| compound | symmetry | functional | remark | magnetic moment [μB/atom] |
|---|---|---|---|---|
| Nb2 O8 Zn1 Zr1 | P2/c | r2SCAN meta-GGA | - | 0.00 |
| Cu1 Te2 Y1 | P2/m | r²SCANh | - | 0.00 |
| S1 Sc4 Se3 | Cmmm | r2SCAN meta-GGA | - | 0.00 |
| Al7 Cu5 Hf1 | Imm2 | r2SCAN meta-GGA | - | 0.00 |
| Ti1 W8 | R-3 | r2SCAN meta-GGA | - | 0.00 |
| Cd1 Cu2 Ge1 Se2 Te2 | C2 | r2SCAN meta-GGA | - | 0.00 |
| Cu1 In1 Sm1 | P-62m | r2SCAN meta-GGA | 4f moments left out | 0.00 |
| Ge4 Ti3 Zr2 | P2_1/c | r2SCAN meta-GGA | - | 0.00 |